Computed values

r²SCAN+rVV10 gives Cs5Am2S4AtCl8 in Immm a field gradient Vzz (S) of 18.3 ×10²¹ V/m², a field gradient's asymmetry (S) of 0.09, a quadrupole coupling size (S) of 30.7 MHz, a highest NQR line (S) of 15.3 MHz, a field gradient Vzz (At) of 6.62 ×10²¹ V/m² and a field gradient's asymmetry (At) of 0.90.
r²SCAN+U predicts that monoclinic NiBiO3 in P21/m has a density of 9.06 g/cm³.
r2SCAN predicts that orthorhombic Ta2Fe3Se8 in Pbam has a magnetisation of 0.25 T and a spin polarisation at Fermi level of -20 %.
r²SCAN+rVV10 gives tetragonal BiYb2K2As in P4mm a formation energy of -0.88 eV/atom.
r2SCAN predicts that orthorhombic VNi3Se2S2 in Cmm2 has an elastic constant (C11) of 73.8 GPa, an elastic constant (C12) of 41.8 GPa, an elastic constant (C13) of 21.3 GPa, an elastic constant (C22) of 88.5 GPa, an elastic constant (C23) of 26.0 GPa and an elastic constant (C33) of 96.0 GPa.
r²SCAN+rVV10 predicts that Ruddlesden–Popper Hf2Ba3S7 in I4/mmm has a formation energy of -2.22 eV/atom.
r²SCAN+rVV10 shifted to the HSE06 gap predicts that monoclinic Sn2GeTe3 in Pm has a refractive index at 589 nm (along b) of 4.50, a refractive index at 589 nm (at 42° from a) of 4.44 and a refractive index at 589 nm (at 40° from c) of 5.20.
r2SCAN gives tetragonal Ga2CuIrBa in P4/mmm a mean Bader basin volume (Ba) of 27.4 Å³, a mean Bader basin volume (Ir) of 25.5 Å³, a mean Bader basin volume (Cu) of 20.1 Å³ and a mean Bader basin volume (Ga) of 20.4 Å³.
r²SCAN+U gives monoclinic CuFe2O10P2 in P21/c an electrons per atom (filled shells, Cu 3d) of 9.0, a band centre from the Fermi level (filled shells, Cu 3d) of -2.76 eV, an electrons per atom (filled shells, Fe 3d) of 5.6, a band centre from the Fermi level (filled shells, Fe 3d) of -5.79 eV, an electrons per atom (filled shells, P 3p) of 1.0 and a band centre from the Fermi level (filled shells, P 3p) of -5.31 eV.
r²SCAN shifted to the HSE06 gap gives monoclinic BiAg3Y2Se6 in C2/m a refractive index at long wavelengths of 3.18, an electronic permittivity of 10.1, a refractive index at 589 nm of 3.87, a birefringence at long wavelengths of 0.161, a birefringence at 589 nm of 0.337 and an onset of direct absorption at 1 per μm of 2.20 eV.
r²SCAN+rVV10 predicts that orthorhombic KCs2Te3 in Cmcm has a mean Bader charge (Cs) of 0.76 e, a mean Bader charge (K) of 0.79 e and a mean Bader charge (Te) of -0.77 e.
r²SCAN+rVV10 predicts that cubic HfAu3NaTe4 in P-43m has a calculated least direct gap with spin-orbit coupling of 1.04 eV.
r2SCAN gives tetragonal AgMg2Ge in P4/mmm an electrons per atom (filled shells, Ag 4d) of 9.9, a band centre from the Fermi level (filled shells, Ag 4d) of -5.54 eV, an electrons per atom (filled shells, Ge 4s) of 1.8, a band centre from the Fermi level (filled shells, Ge 4s) of -8.34 eV, an electrons per atom (filled shells, Ge 4p) of 3.6 and a band centre from the Fermi level (filled shells, Ge 4p) of -3.07 eV.
r2SCAN predicts that tetragonal GaFe3 in I4/mmm has a formation energy of -0.09 eV/atom.
r²SCAN shifted to the HSE06 gap predicts that orthorhombic InYBa2O5 in Cmc21 has an onset of direct absorption at 1 per μm of 4.24 eV, a calculated onset above band gap of 0.20 eV, an onset of direct absorption at 10 per μm of 5.14 eV, a direct absorption at 589 nm of 0.00 per μm and an efficiency of an ideal solar cell 0.5 μm thick by direct absorption of 0.0 %.
r2SCAN gives Ca5PdO6 in C2/m a largest spin moment within a sphere of 1.24 μB.
r²SCAN+rVV10 gives orthorhombic AlNaCs2As2 in Ibam an electron effective mass of 0.60 m_e.
r²SCAN+U gives monoclinic WTl2F7 in Cc a magnetisation of 0.069 T.
r²SCAN shifted to the HSE06 gap gives orthorhombic CdLi2GeS4 in Pmn21 a refractive index at long wavelengths of 2.16, an electronic permittivity of 4.66, a refractive index at 589 nm of 2.24, a birefringence at long wavelengths of 0.021, a birefringence at 589 nm of 0.030 and a Abbe number of 18.
HSE06 gives SrCd2O3 in Immm a calculated least direct gap of 2.02 eV and a calculated band gap with spin-orbit coupling of 1.99 eV.
r2SCAN predicts that tetragonal Cu4Zr3 in I4/mmm has an interband ε2 (0.5 eV) of 38, an interband ε2 (0.75 eV) of 24, an interband ε2 (1 eV) of 23, an interband ε2 (1.25 eV) of 25, an interband ε2 (1.5 eV) of 25 and an interband ε2 (2 eV) of 25.
r2SCAN predicts that orthorhombic Al4IrNiSr2 in Amm2 has an interband ε2 (0.5 eV) of 63, an interband ε2 (0.75 eV) of 45, an interband ε2 (1 eV) of 29, an interband ε2 (1.25 eV) of 22, an interband ε2 (1.5 eV) of 16 and an interband ε2 (2 eV) of 9.7.
r2SCAN gives La2PdSi3 in Fmmm a plasma frequency of 2.59 eV, a rms Fermi velocity of 2.93 ×10⁵ m/s, a resistivity times mean free path of 23.8 ×10⁻¹⁶ Ω m², a lowest plasma frequency of 2.47 eV, a highest plasma frequency of 2.75 eV and a resistivity times mean free path along best axis of 20.8 ×10⁻¹⁶ Ω m².
r2SCAN predicts that rhombohedral Ni8Sc3Sb in R3m has a mean Bader basin volume (Sc) of 10.4 Å³, a mean Bader basin volume (Ni) of 13.6 Å³ and a mean Bader basin volume (Sb) of 20.7 Å³.